DFT results

At the PBEsol ΔSCF on r2SCAN+rVV10 geometries level, an N atom (in C9H17N2O3Zr; bonded to 2 C and Zr; accepting an H bond from O; one of 2 alike) of the adsorbed product of the step O-Zr(C5H5)(NMe2)2* + O3 → O-Zr(C5H5)(NMe2)(NMeCH2-OOOH)* (earlier: ZrCp(NMe2)3 binds at O-H and loses NMe2 as HNMe2) on α-cristobalite SiO₂(101) slab with single (Q3) silanols at a coverage of 4.9 nm⁻² (coverage 0.61 per nm²) (remark: not checked against measurements; the product may have lower forms) shows a N 1s core-level binding-energy shift relative to N bonded to 2 C and Zr in gaseous ZrCp(NMe2)3, averaged over 3 such atoms of 0.75 eV.
According to r2SCAN ΔSCF on r2SCAN+rVV10 geometries, an N atom (in C4H13N2Si; bonded to 2 C and Si) of reacted SiH(NMe2)3 (split into C4H13N2Si (on Ga and N) and C2H6N (on Ga)) on bare (101̄0) face of GaN (coverage 1.01 per nm²) (remark: not checked against measurements; other products may be lower) has a chemical shift ΔEb of the N 1s core level relative to N with 2 C and one Si as bonded neighbours in an isolated HSi(NMe2)3 molecule of -0.05 eV, a N 1s BE shift (initial-state only, vs. N bound to 2 C and Si in (Me2N)3SiH gas) of 1.16 eV and a relaxation contribution to the N 1s BE shift relative to N bonded to 2 C and Si in the free SiH(NMe2)3 molecule of -1.21 eV.
According to r2SCAN ΔSCF on r2SCAN+rVV10 geometries, an N atom (bonded to 2 C and Si, and to Si of the surface) of intact adsorbed SiMe3(NMe2) on bare silicon (111) in the adatom and rest-atom (2×2) reconstruction (coverage 0.65 per nm²) (remark: not checked against measurements; the real surface's full reconstruction is left out) has a N 1s core-level shift (CLS) from the N site with 2 C and one Si as nearest neighbors in an isolated DMATMS molecule of 1.71 eV, an initial-state N 1s binding-energy shift vs. N bound to 2 C and Si in gas-phase (dimethylamino)trimethylsilane (DMATMS) of 3.90 eV and a final-state contribution to the N 1s core-level shift relative to N bonded to 2 C and Si in gas-phase SiMe3(NMe2) of -2.19 eV.
At the HSE06 ΔSCF on r2SCAN geometries level, the Si_{Al}-Sc_{Al} associate in w-AlN (charge +1, atom: N with 1 Si at 1.75 Å, 2 Al at 1.91 to 1.93 Å and 1 Sc at 2.09 Å, 1.7 Å from the defect) (remark: such values missed their lab check) shows a N 1s binding energy shift with respect to the pristine bulk of 0.85 eV.
According to PBEsol ΔSCF on r2SCAN geometries, the V_{P}-N_{P} associate in zincblende InP (charge +1, atom: N with 4 In at 2.18 to 2.28 Å, part of the defect) (remark: such values missed their lab check; one k-point can split like atoms by about 0.3 eV) has a N 1s XPS chemical shift vs. N on the P site (q = 0) of 0.33 eV.
According to PBEsol ΔSCF on r2SCAN+rVV10 geometries, an N atom (in C4H13HfN2O; bonded to 2 C and Hf; one of 2 alike) of the adsorbed product of the step O-Hf(NMe2)3* + H2O → O-Hf(NMe2)2(OH)* + HNMe2 (earlier: Hf(NMe2)4 binds at O-H and loses NMe2 as HNMe2) on hydroxylated m-HfO₂(001) slab with 7.6 bridge-bonded OH per nm² of surface (coverage 0.95 per nm²) (remark: not checked against measurements; the product may have lower forms) has a N 1s CLS vs. the N site with one Hf and 2 C as bonded neighbours in gas-phase TDMAHf of -0.52 eV.
According to PBEsol ΔSCF on r2SCAN+rVV10 geometries, an N atom (bonded to 2 C and Ti; one of 2 alike) of intact adsorbed Ti(NMe2)4 on hydroxylated m-ZrO₂(1̄11) slab with 4.5 bridge-bonded OH per nm² of surface (coverage 0.75 per nm²) (remark: not checked against measurements; a bond of the surface opens) has a N 1s binding energy minus that of N bonded to 2 C and Ti in gas-phase Ti(NMe2)4 of -0.33 eV.
According to HSE06 ΔSCF on r2SCAN+rVV10 geometries, an N atom (in C8H21N3Ta; bonded to 2 C and Ta) of the adsorbed product of the step N-Ta(NtBu)(NEt2)2* + NH3 → N-Ta(NtBu)(NH2)(NEt2)* + HNEt2 (earlier: Ta(NtBu)(NEt2)3 binds at N-H and loses NEt2 as HNEt2) on Si₃N₄(0001) (β phase, NH₂: 6.0 nm⁻², NH: 6.0 nm⁻²) (coverage 0.67 per nm²) (remark: not checked against measurements; the product may have lower forms) has a shift in N 1s binding energy relative to N bonded to 2 C and Ta in gaseous TBTDET of -0.64 eV.